At the DFT (r2SCAN) level, zirconium platinum silicide (Zr4PtSi) in P4/mcc, #124 shows a Pt–Pt nearest-neighbor distance of 2.71 Å, a Si–Si nearest-neighbor distance of 2.71 Å and a closest Zr–Si contact distance of 2.82 Å.

At the r2SCAN+U level, CoRhTaO6 in P42nm shows a closest Co–O contact distance of 1.88 Å, a closest Ta–O contact distance of 1.93 Å and a closest Rh–O contact distance of 1.97 Å.

At the DFT (r2SCAN) level, CsYb2F7 in Cmmm shows a closest Yb–F contact distance of 2.16 Å and a closest Cs–F contact distance of 3.05 Å.

According to r2SCAN+U, manganese palladium fluoride (MnPdF6) in R-3, #148 has a closest Mn–F contact distance of 1.82 Å and a closest Pd–F contact distance of 2.15 Å.